{"formula": "Os2TiSi", "sg": "Fm-3m", "xc": "r²SCAN", "ρ [g cm⁻³]": 14.02, "formation energy with respect to competing phases [meV per atom]": -73, "cohesive energy [eV/atom]": 7.10, "electronic density of states at the Fermi level N(EF) [per eV per atom]": 0.01}
{"formula": "ScZrSe2", "sg": "P-6m2", "xc": "PBEsol", "heat of formation [eV/atom]": -1.55}